Computed values

Q: What does r2SCAN give for Zn₇S₃Te₄ [Imm2, No. 44]?
A: The lowest Γ-point phonon frequency excluding acoustic modes (imaginary reported as negative) is 38.10 cm⁻¹.

Task: estimate the HSE06 result for L12 Fe₃Ge (remark: without LO-TO splitting).
Answer: highest Γ-point phonon frequency 296 cm⁻¹

Q: What does GW (G0W0@r2SCAN) give for Zn2Si2PAs3 [C2] (+3% biaxial strain in the (001) plane, other dimensions held)?
A: The calculated bandgap energy is 1.75 eV.

Task: estimate the PET-OMAD-S (machine-learned potential) result for BaMg2SbBi [P3m1].
Answer: average volume per atom 32.5 Å³/atom

Task: estimate the MS0 result for Sn₅Si₃ [Cm, No. 8] (remark: doubtful: it includes the strain energy of another functional's geometry).
Answer: E_f 0.19 eV atom⁻¹

Q: What does PBEsol give for Pd₂PtSc [P4/mmm, No. 123]?
A: The electrical resistivity at 300 K is 13.3 micro-ohm cm.

Task: estimate the rMS-RPBEl result for lutetium niobate [Cmc2₁, No. 36].
Answer: average volume per atom 13.5 Å³/atom

Q: What does LDA give for BiGaCdSe [R3m, No. 160]?
A: The elastic stiffness c33 is 94.83 GPa, the elastic stiffness c44 is 17.97 GPa, the isotropic Poisson ratio (VRH) is 0.312, the speed of sound (longitudinal, polycrystalline) is 3.431 km/s, the polycrystalline transverse sound velocity is 1.793 km/s and the Debye temperature from elastic constants is 194.4 K.

Q: What does r2SCAN give for Hg3ZnS3Te [Pm] (remark: without LO-TO splitting)?
A: The highest Γ-point phonon frequency is 299 cm⁻¹.

Q: What does HSE06 give for Ag₄SrP₂ [R3̄m, No. 166]?
A: The average volume per atom is 20.0 Å³/atom.

Task: estimate the r2SCAN result for Ca₂BaSeO₆ [R3̄, No. 148].
Answer: average volume per atom 14.2 Å³/atom

Q: What does mBEEF give for ZrSe [P4/nmm, No. 129] (on the lattice of ZrS) (remark: doubtful)?
A: The avg. Fermi velocity v_F is 4.054 10⁵ m/s.